Computed values

compound & symmetry & system & method & remark & result \\
\hline
Ni2 Pt7 & P$\bar{3}$1m & - & PET-OMat-S (machine-learned potential) & - & lowest ω$_{opt}$(Γ) (< 0 if imaginary) 59.50 cm^-1 \\
Hf2Si2TeSe & P4mm & - & PET-MAD-S 1.6 (machine-learned potential) & - & bulk modulus K 54 GPa \\
Ba2 Br1 Cl1 H2 O2 & P3m1 & - & r2SCAN & - & density ρ 3.840 g/cm^3; mean distance to the closest neighbouring atom 1.912 Å; unit-cell edge length a 4.464 Å; cell parameter along the c axis 10.62 Å; mean distance between the barium site and the 3 closest atoms 2.662 Å \\
Ge1 Mg1 S4 Zn1 & I$\bar{4}$ & - & PBEsol & - & enthalpy of formation -0.8 eV per atom \\
Ag1 Al2 Mg1 Pt2 Zr3 & Amm2 & - & PET-OMat-S (machine-learned potential) & - & lowest ω$_{opt}$(Γ) (< 0 if imaginary) 89.59 cm^-1 \\
HfZrCSb & P63mc & - & r2SCAN & - & enthalpy of formation -0.9 eV per atom \\
SrBi2O4 & C2/m & +0.75% biaxial strain in the (100) plane & r2SCAN+D3(BJ) & without LO-TO splitting & highest-frequency Γ mode without LO–TO splitting 682 cm^-1 \\
Sc1 Se2 Y1 & R$\bar{3}$m & - & PBEsol & - & bulk modulus K 89 GPa \\